| compound | system | functional | remark | length of the new N-Hf bond in the product [Å] |
|---|---|---|---|---|
| fluorinated monoclinic HfO2(-111), with 18.3 F per nm² | ligand transfer F* + Si(CH3)3(NMe2) → NMe2* + SiF(CH3)3, which hands NMe2 to a top Hf atom (originally bonded to 5 F and 3 O), 1.31 nm² cell | r2SCAN+rVV10 | the starting site has a lower form; the surface is metastable, as it has a lower form | 1.98 |